Simulation summary

[HSE06 on r2SCAN geometries] a-In–Ga–Zn–O with cation ratio In:Ga:Zn = 1:4:1, Ga atom (bonded to 3 O and 1 H; to 4 O without the defect; 1.76 Å from the defect) at an O vacancy holding one H (charge +1; as H on metal; the missing O was bonded to 1 In and 2 Ga; nearest metals Ga at 1.8 Å, Ga at 1.9 Å, In at 2.4 Å, Ga at 3.2 Å and Ga at 3.5 Å) (remark: such values missed their lab check; a learned potential made the glass): ⁷¹Ga QCC (C_Q) = 25.3 MHz
[r2SCAN meta-GGA] amorphous Ga2O3, Ga atom (bonded to 4 O at 1.78 to 1.91 Å), defect-free, quenched sample 5 (remark: such values missed their lab check; a learned potential made the glass; the sign means little, as η is near 1): ⁷¹Ga QCC (C_Q) = 20.5 MHz, EFG tensor asymmetry = 0.91
[HSE06 on r2SCAN geometries] amorphous Ga-Zn-O with Ga:Zn = 1:1, Ga atom (with a share of the trapped electrons; neighbours O at 1.87, 1.92 and 2.12 Å; nearest metal Ga at 2.59 Å; 4.32 Å from the defect) at interstitial H (charge -1; as a hydroxyl; nearest metals Zn at 2.2 Å, Zn at 2.4 Å, Ga at 2.5 Å, Ga at 3.0 Å and Ga at 3.0 Å) (remark: such values missed their lab check; a learned potential made the glass; metals trap two of the electrons; includes a lasting rearrangement of the glass): ⁷¹Ga QCC (C_Q) = -34.7 MHz, EFG tensor asymmetry = 0.88
[LAK on r2SCAN geometries] a-In–Ga–Zn–O with cation ratio In:Ga:Zn = 3:2:1, Ga atom (neighbours O at 1.87, 1.89, 1.92, 1.94 and 2.02 Å; nearest metal Ga at 3.05 Å; 2.59 Å from the defect) at interstitial H (charge +1; as a hydroxyl; nearest metals Ga at 2.4 Å, Ga at 2.6 Å, Ga at 2.6 Å, In at 2.6 Å and In at 2.9 Å) (remark: such values missed their lab check; a learned potential made the glass): ⁷¹Ga QCC (C_Q) = 25.9 MHz, EFG tensor asymmetry = 0.23
[LAK on r2SCAN geometries] amorphous Ga-Zn-O with Ga:Zn = 2:1, Ga atom (with a share of the trapped electrons; neighbours O at 1.86, 1.88 and 2.03 Å; nearest metal Ga at 2.55 Å; 1.73 Å from the defect) at an O vacancy holding one H (charge -1; as H on metal; the missing O was bonded to 3 Ga; nearest metals Ga at 1.6 Å, Ga at 1.7 Å, Ga at 2.2 Å, Zn at 3.3 Å and Ga at 3.5 Å) (remark: such values missed their lab check; a learned potential made the glass; metals trap two of the electrons): ⁷¹Ga QCC (C_Q) = 24.4 MHz, EFG tensor asymmetry = 0.56
[LAK on r2SCAN geometries] amorphous In-Ga-O with In:Ga = 1:5, Ga atom (bonded to 4 O; 3.88 Å from the defect) at an O vacancy (charge +2; the missing O was bonded to 3 Ga; nearest metals Ga at 1.8 Å, Ga at 2.3 Å, Ga at 2.4 Å, Ga at 2.5 Å and In at 3.5 Å) (remark: such values missed their lab check; a learned potential made the glass): ⁷¹Ga QCC (C_Q) = 29.5 MHz
[LAK on r2SCAN geometries] a-In–Ga–Zn–O with cation ratio In:Ga:Zn = 2:3:1, Ga atom (bonded to 5 O; 3.56 Å from the defect) at an O vacancy (charge +2; the missing O was bonded to 1 In, 2 Ga and 1 Zn; nearest metals Zn at 2.2 Å, Ga at 2.3 Å, Ga at 2.3 Å, In at 2.5 Å and Ga at 3.3 Å) (remark: such values missed their lab check; a learned potential made the glass; includes a lasting rearrangement of the glass): ⁷¹Ga QCC (C_Q) = -8.0 MHz
[r2SCAN meta-GGA] amorphous In-Ga-O with In:Ga = 1:2, Ga atom (bonded to 5 O; to 4 O without the defect; 3.85 Å from the defect) at an O vacancy holding one H (charge +1; as H on metal; the missing O was bonded to 3 Ga; nearest metals Ga at 1.7 Å, Ga at 1.9 Å, Ga at 2.2 Å, In at 3.2 Å and Ga at 3.7 Å) (remark: such values missed their lab check; a learned potential made the glass; includes a lasting rearrangement of the glass): ⁷¹Ga QCC (C_Q) = -14.9 MHz, EFG tensor asymmetry = 0.76
[LAK on r2SCAN geometries] amorphous Ga-Zn-O with Ga:Zn = 5:1, Ga atom (bonded to 4 O; 3.89 Å from the defect) at an O vacancy (charge +2; the missing O was bonded to 3 Ga; nearest metals Ga at 1.9 Å, Ga at 2.2 Å, Ga at 2.3 Å, Ga at 3.0 Å and Ga at 3.5 Å) (remark: such values missed their lab check; a learned potential made the glass; the sign means little, as η is near 1): ⁷¹Ga QCC (C_Q) = 16.5 MHz
[HSE06 on r2SCAN geometries] amorphous In-Ga oxide (In:Ga = 1:1), Ga atom (bonded to 6 O; 3.72 Å from the defect) at an O vacancy with one H 3.3 Å away (charge -1; as H on metal; the missing O was bonded to 1 In and 2 Ga; the metals nearest to the vacant site are In at 1.5 Å, Ga at 1.7 Å, Ga at 2.7 Å, Ga at 3.5 Å and In at 3.7 Å) (remark: such values missed their lab check; a learned potential made the glass; metals trap two of the electrons, and in HSE06 such forms are almost never as stable as charge +1): ⁷¹Ga QCC (C_Q) = -18.0 MHz
[r2SCAN meta-GGA] amorphous In-Ga-O with In:Ga = 2:1, Ga atom (bonded to 4 O; 2.90 Å from the defect) at interstitial H (charge -1; as a hydroxyl; nearest metals In at 2.6 Å, In at 2.6 Å, Ga at 2.8 Å, Ga at 2.9 Å and In at 2.9 Å) (remark: such values missed their lab check; a learned potential made the glass; it may ionize in a larger cell; metals trap two of the electrons, and in HSE06 such forms are almost never as stable as charge +1; includes a lasting rearrangement of the glass): ⁷¹Ga QCC (C_Q) = 26.0 MHz, EFG tensor asymmetry = 0.22
[LAK on r2SCAN geometries] a-In–Ga–Zn–O with cation ratio In:Ga:Zn = 1:1:2, Ga atom (bonded to 4 O; 2.80 Å from the defect) at interstitial H (charge +1; as a hydroxyl; nearest metals Zn at 2.4 Å, Zn at 2.6 Å, Ga at 2.6 Å, In at 2.8 Å and Ga at 2.8 Å) (remark: such values missed their lab check; a learned potential made the glass): ⁷¹Ga QCC (C_Q) = 9.3 MHz
[HSE06 on r2SCAN geometries] InGaZnO₄ in the amorphous state, Ga atom (bonded to 4 O; to 5 O without the defect; 2.02 Å from the defect) at an O vacancy with one H 2.3 Å away (charge +1; as H on metal; the missing O was bonded to 1 In, 1 Ga and 2 Zn; the metals nearest to the vacant site are Ga at 2.0 Å, Zn at 2.2 Å, Zn at 2.4 Å, In at 3.0 Å and Ga at 3.1 Å) (remark: such values missed their lab check; a learned potential made the glass): ⁷¹Ga QCC (C_Q) = 33.6 MHz
[r2SCAN meta-GGA] amorphous In-Ga-O with In:Ga = 3:1, Ga atom (neighbours O at 1.82, 1.88 and 1.94 Å; H at 1.55 Å; nearest metal In at 2.75 Å; 1.55 Å from the defect) at interstitial H (charge -1; as H on metal; nearest metals Ga at 1.6 Å, In at 2.3 Å, In at 3.0 Å, Ga at 3.4 Å and In at 3.5 Å) (remark: such values missed their lab check; a learned potential made the glass; usually not the lowest form at this charge; includes a lasting rearrangement of the glass): ⁷¹Ga QCC (C_Q) = -25.5 MHz, EFG tensor asymmetry = 0.53
[HSE06 on r2SCAN geometries] amorphous Ga-Zn-O with Ga:Zn = 1:5, Ga atom (bonded to 4 O; 2.43 Å from the defect) at interstitial H (charge -1; as a hydroxyl; nearest metals Ga at 2.4 Å, Zn at 2.6 Å, Zn at 2.7 Å, Zn at 2.8 Å and Zn at 2.8 Å) (remark: such values missed their lab check; a learned potential made the glass; metals trap two of the electrons, and in HSE06 such forms are almost never as stable as charge +1; includes a lasting rearrangement of the glass): ⁷¹Ga QCC (C_Q) = -22.7 MHz